Sr3Pd2Sb4 (C2/m) by r2SCAN+rVV10 => electronic DOS at the Fermi energy 0.45 per eV per atom
Sc6Pt5Zn (Immm) by r²SCAN => electronic DOS at the Fermi energy 0.57 per eV per atom
Ca2Mg2Cu (Cmc21, #36) by r²SCAN => electronic DOS at the Fermi energy 0.54 per eV per atom
DyNiGe2 (Immm) by r²SCAN => electronic DOS at the Fermi energy 0.36 per eV per atom
Zr2PS2 (R-3m, #166) by r2SCAN+rVV10 => electronic DOS at the Fermi energy 0.34 per eV per atom
V4GaC2Sb (P-6m2, #187) by r²SCAN => electronic DOS at the Fermi energy 0.53 per eV per atom
Pd3Ag (Cmmm, #65) by r²SCAN => electronic DOS at the Fermi energy 0.98 per eV per atom
ZrMnGa (Imma, #74) by r²SCAN => electronic DOS at the Fermi energy 0.66 per eV per atom
Zr2TiNi4Sb4 (Pm) by r²SCAN => electronic DOS at the Fermi energy 0.40 per eV per atom
SrRhIrAs2 (I-4m2, #119) by r²SCAN => electronic DOS at the Fermi energy 0.41 per eV per atom
La10Al4Ge11 (C2/m) by r²SCAN => electronic DOS at the Fermi energy 0.43 per eV per atom
MgPd9Sn2 (P4/mmm) by r²SCAN => electronic DOS at the Fermi energy 0.63 per eV per atom
Hf4GaC2Bi (P-6m2, #187) by r²SCAN => electronic DOS at the Fermi energy 0.26 per eV per atom
Sr2Ag4AuZn3 (P-4m2) by r²SCAN => electronic DOS at the Fermi energy 0.43 per eV per atom
ScGa2Al (P4/mmm) by r²SCAN => electronic DOS at the Fermi energy 0.37 per eV per atom
Sc2MgNbC (P4/mmm, #123) by r²SCAN => electronic DOS at the Fermi energy 0.50 per eV per atom